First-principles data

Task: estimate the DFT (PBE) result for neutral Te on the Se site (Te_Se) in ordered CdSe₀.₅Te₀.₅ (#156) (36-atom supercell, referenced to the pure elements).
Answer: energy of formation 0.30 eV